Computed values

With r²SCAN+rVV10, we obtain for Nb8NiPTe8 (space group #32) a signed spin polarisation of the current (majority +, minority −) of 0.00 %, a root-mean-square band velocity at E_F of 2.52 10⁵ m/s, a smallest unscreened plasma frequency for any polarisation direction of 0.52 eV, a ρλ product of 42.0 10⁻¹⁶ Ω m², a best-axis ρλ product of 15.4 10⁻¹⁶ Ω m² and a resistivity × electron MFP, worst axis of 389.2 10⁻¹⁶ Ω m².
With r2SCAN, we obtain for CuGa2Zn3 (space group #123) a signed spin polarisation of the current (majority +, minority −) of 0.00 %, a smallest unscreened plasma frequency for any polarisation direction of 8.97 eV, a maximum directional plasma frequency ω_p,max of 10.68 eV, a ρλ product of 7.0 10⁻¹⁶ Ω m², a best-axis ρλ product of 6.4 10⁻¹⁶ Ω m² and a resistivity × electron MFP, worst axis of 8.6 10⁻¹⁶ Ω m².
Calculations on BiTaSe2 (space group P-6m2) with r²SCAN+rVV10 yield a signed spin polarisation of the current (majority +, minority −) of 0.00 %, a root-mean-square band velocity at E_F of 9.14 10⁵ m/s, a smallest unscreened plasma frequency for any polarisation direction of 1.62 eV, a ρλ product of 21.7 10⁻¹⁶ Ω m², a best-axis ρλ product of 15.6 10⁻¹⁶ Ω m² and a resistivity × electron MFP, worst axis of 98.5 10⁻¹⁶ Ω m².
With r2SCAN, we obtain for CoTiTe (space group F-43m) a signed spin polarisation of the current (majority +, minority −) of 26 %, a smallest unscreened plasma frequency for any polarisation direction of 2.84 eV, a maximum directional plasma frequency ω_p,max of 2.84 eV, a ρλ product of 13.7 10⁻¹⁶ Ω m², a best-axis ρλ product of 13.7 10⁻¹⁶ Ω m² and a resistivity × electron MFP, worst axis of 13.7 10⁻¹⁶ Ω m².
Calculations on VW3 (space group #225) with r2SCAN yield a signed spin polarisation of the current (majority +, minority −) of 0.00 %, a smallest unscreened plasma frequency for any polarisation direction of 6.88 eV, a maximum directional plasma frequency ω_p,max of 6.88 eV, a ρλ product of 9.3 10⁻¹⁶ Ω m², a best-axis ρλ product of 9.3 10⁻¹⁶ Ω m² and a resistivity × electron MFP, worst axis of 9.3 10⁻¹⁶ Ω m².
With r²SCAN+rVV10, we obtain for Bi2Hg (space group #164) a signed spin polarisation of the current (majority +, minority −) of 0.00 %, a root-mean-square band velocity at E_F of 9.97 10⁵ m/s, a smallest unscreened plasma frequency for any polarisation direction of 4.44 eV, a ρλ product of 23.8 10⁻¹⁶ Ω m², a best-axis ρλ product of 20.5 10⁻¹⁶ Ω m² and a resistivity × electron MFP, worst axis of 25.8 10⁻¹⁶ Ω m².
Calculations on TeY (space group #63) with r2SCAN yield a signed spin polarisation of the current (majority +, minority −) of 0.00 %, a smallest unscreened plasma frequency for any polarisation direction of 0.50 eV, a maximum directional plasma frequency ω_p,max of 3.27 eV, a ρλ product of 36.8 10⁻¹⁶ Ω m², a best-axis ρλ product of 22.8 10⁻¹⁶ Ω m² and a resistivity × electron MFP, worst axis of 976.1 10⁻¹⁶ Ω m².
With r²SCAN+rVV10, we obtain for Bi3NaS4 (space group #12) a signed spin polarisation of the current (majority +, minority −) of 0.00 %, a root-mean-square band velocity at E_F of 6.50 10⁵ m/s, a smallest unscreened plasma frequency for any polarisation direction of 2.52 eV, a ρλ product of 20.5 10⁻¹⁶ Ω m², a best-axis ρλ product of 11.7 10⁻¹⁶ Ω m² and a resistivity × electron MFP, worst axis of 43.1 10⁻¹⁶ Ω m².
Calculations on BaBiInO6Rb (space group #216) with r2SCAN yield a signed spin polarisation of the current (majority +, minority −) of -99 %, a smallest unscreened plasma frequency for any polarisation direction of 1.28 eV, a maximum directional plasma frequency ω_p,max of 1.28 eV, a ρλ product of 45.9 10⁻¹⁶ Ω m², a best-axis ρλ product of 45.9 10⁻¹⁶ Ω m² and a resistivity × electron MFP, worst axis of 45.9 10⁻¹⁶ Ω m².
With r2SCAN, we obtain for ordered Hg0.25Zn0.75 (space group #221) a signed spin polarisation of the current (majority +, minority −) of 0.00 %, a smallest unscreened plasma frequency for any polarisation direction of 11.08 eV, a maximum directional plasma frequency ω_p,max of 11.08 eV, a ρλ product of 6.5 10⁻¹⁶ Ω m², a best-axis ρλ product of 6.5 10⁻¹⁶ Ω m² and a resistivity × electron MFP, worst axis of 6.5 10⁻¹⁶ Ω m².
Calculations on C19Os5Sc15 (space group #8) with r²SCAN+rVV10 yield a signed spin polarisation of the current (majority +, minority −) of 0.00 %, a root-mean-square band velocity at E_F of 2.88 10⁵ m/s, a smallest unscreened plasma frequency for any polarisation direction of 1.00 eV, a ρλ product of 32.8 10⁻¹⁶ Ω m², a best-axis ρλ product of 13.4 10⁻¹⁶ Ω m² and a resistivity × electron MFP, worst axis of 134.8 10⁻¹⁶ Ω m².
Calculations on AgCdSc (space group #107) with r²SCAN+rVV10 yield a signed spin polarisation of the current (majority +, minority −) of 0.00 %, a root-mean-square band velocity at E_F of 4.31 10⁵ m/s, a smallest unscreened plasma frequency for any polarisation direction of 2.27 eV, a ρλ product of 27.7 10⁻¹⁶ Ω m², a best-axis ρλ product of 24.2 10⁻¹⁶ Ω m² and a resistivity × electron MFP, worst axis of 39.1 10⁻¹⁶ Ω m².
Calculations on half-Heusler PdSbTi with r2SCAN yield a signed spin polarisation of the current (majority +, minority −) of 0.00 %, a smallest unscreened plasma frequency for any polarisation direction of 1.26 eV, a maximum directional plasma frequency ω_p,max of 1.26 eV, a ρλ product of 44.9 10⁻¹⁶ Ω m², a best-axis ρλ product of 44.9 10⁻¹⁶ Ω m² and a resistivity × electron MFP, worst axis of 44.9 10⁻¹⁶ Ω m².
Calculations on Ba2Nb4O9Ti (space group #123) with r2SCAN yield a signed spin polarisation of the current (majority +, minority −) of 0.00 %, a smallest unscreened plasma frequency for any polarisation direction of 1.28 eV, a maximum directional plasma frequency ω_p,max of 2.75 eV, a ρλ product of 38.2 10⁻¹⁶ Ω m², a best-axis ρλ product of 30.4 10⁻¹⁶ Ω m² and a resistivity × electron MFP, worst axis of 78.6 10⁻¹⁶ Ω m².
Calculations on Ag2HgZn2 (space group #139) with r²SCAN+rVV10 yield a signed spin polarisation of the current (majority +, minority −) of 0.00 %, a root-mean-square band velocity at E_F of 13.68 10⁵ m/s, a smallest unscreened plasma frequency for any polarisation direction of 7.35 eV, a ρλ product of 11.0 10⁻¹⁶ Ω m², a best-axis ρλ product of 10.3 10⁻¹⁶ Ω m² and a resistivity × electron MFP, worst axis of 12.8 10⁻¹⁶ Ω m².
Calculations on Al2DyNi (space group #63) with r²SCAN+rVV10 yield a signed spin polarisation of the current (majority +, minority −) of 0.00 %, a root-mean-square band velocity at E_F of 5.13 10⁵ m/s, a smallest unscreened plasma frequency for any polarisation direction of 3.12 eV, a ρλ product of 17.2 10⁻¹⁶ Ω m², a best-axis ρλ product of 11.9 10⁻¹⁶ Ω m² and a resistivity × electron MFP, worst axis of 25.5 10⁻¹⁶ Ω m².